First-principles data

HSE06 run on Tl2YBiS4 (Cmmm), P2/m order with 62% unlike pairs (remark: doubtful: it includes the strain energy of another functional's geometry) finished: energy relative to the P2/m order with 46% unlike pairs = 339.7 meV/atom
DD-r²SCANH run on NaAgZnSnS4 (I-4), +1% biaxial strain in the (100) plane finished: theoretical smallest direct gap = 2.396 eV
r²SCAN run on HfTa2C (Amm2) finished: volume = 16 Å³ per atom
mTASK run on thortveitite-type magnesium diarsenate, uniaxial strain ε = +2% along [010] finished: onset of strong absorption (10 per μm) = 6.625 eV, reflectance at 589 nm = 5.564 %, refractive index at 589 nm = 1.617, extinction coefficient at 589 nm = 0.000, refractive index at 193 nm = 1.927, extinction coefficient at 193 nm = 0.084
PBEsol run on Ba3BiO (Pm-3m) finished: volume = 31 Å³ per atom
r²SCAN run on spinel MgV2O4 (remark: not the ground state) finished: net magnetic moment = 0.6 μB per atom
HSE06 run on La2YIn3S6 (C2/m), +2.25% biaxial strain in the (010) plane finished: theoretical band gap = 2.1 eV
vdW-DF-C09 run on Cs2GeClBr3 (Immm), -3% biaxial strain in (001), no Poisson relaxation finished: hole mass (harmonic mean over directions) = 0.148 m_e